First-principles data

TMS-functionalized α-cristobalite SiO2(101) with 2.4 O-TMS and 2.4 OH per nm², surface O atom (bonded to H and Si, and to Al of the adsorbate; 3.4 Å below the adsorbate-free surface's top heavy atom) beside intact adsorbed AlHMe2, adsorbed at a surface density of 0.61 × 10¹⁴ per cm²; r2SCAN ΔSCF on r2SCAN+rVV10 geometries (remark: its lab check passed, but had no case like this; one of several forms of this termination); core-level O 1s binding energy (from the vacuum level of the adsorbate-free surface, calibrated to one measured line) 539.01 eV; core-level O 1s binding-energy shift (relative to the substrate's own line) 1.75 eV; initial-state part of the O 1s shift (relative to the substrate's own line) 1.52 eV; final-state (screening) part of the O 1s shift (relative to the substrate's own line) 0.23 eV
bare Mo(110), surface Mo atom (bonded to 10 Mo, and to C of the adsorbate; level with the adsorbate-free surface's top heavy atom; one of 2 alike) beside intact adsorbed CpH, coverage 0.89 per nm²; r2SCAN+rVV10; shortest bond length Mo-Mo 2.63 Å; longest bond length Mo-Mo 3.18 Å; bond length Mo-C (to the adsorbate) 2.42 Å
(V_O + S) complex near the SiO2/Si0.75Ge0.25(001) interface with Si0.75Ge0.25 coherently strained to Si, z = 0.3 Å into Si0.75Ge0.25, with z = 0 at interface 1; HISS (remark: one site in one model; shallow levels aren't counted); stable charge across the gap of Si0.75Ge0.25 0.00 e
a-In–Ga–Zn–O with cation ratio In:Ga:Zn = 2:3:1, In atom (bonded to 6 O; to 5 O without the defect; 2.66 Å from the defect) at interstitial H (charge +1; as a hydroxyl; nearest metals Ga at 2.6 Å, In at 2.7 Å, In at 2.7 Å, Zn at 3.2 Å and Ga at 3.2 Å); HSE06 on r2SCAN geometries (remark: such values missed their lab check, which had only other elements; a learned potential made the glass; includes a lasting rearrangement of the glass); quadrupole coupling C_Q of ¹¹⁵In -293 MHz
substitutional nitrogen (N_O) near the interface in an amorphous Al2O3-on-InGaZnO4 stack, both layers amorphous, 0.6 Å into the a-InGaZnO4 from interface 2; HISS (remark: one site in one model; the glass itself may hold the carrier; the same calculation in HSE06 missed its lab check); transition level above valence band of amorphous InGaZnO4 (+1/0) 2.57 eV; transition level above valence band of amorphous InGaZnO4 (0/-1) 2.91 eV
Pt2Si in I4/mmm, freestanding 0.7 nm thick membrane with (001) surface orientation, made, 5 atomic planes thick, silicon outermost on each side; r2SCAN meta-GGA (remark: this method missed its lab check on elements' work functions); work function 5.07 eV
β-phase Si3N4(0001) with mixed surface termination, 6.0 NH2 plus 6.0 NH per nm², etch step (*N)2(*NH)Si(NH2) + HF(g) + H2O(g) → (*N)2SiF(NH2)···*NH2 + H2O(g) (HF adding across the Si-N back bond (to *NH), with H2O as the proton's relay), 1.50 nm^2 surface supercell; HSE06-D3(BJ)//r2SCAN+rVV10 (remark: not checked against measurements; a better way to the gas may need less); desorption energy of the gaseous product 0.68 eV
Sr/Zr co-doped rocksalt AlN with 4.17% Sr and 4.17% Zr on the cation sites, zero pressure, one Al44Sr2Zr2N48 SQS; r2SCAN meta-GGA (remark: the same calculation in r2SCAN+rVV10 missed its lab check); energy relative to the wurtzite phase 406.2 meV per formula unit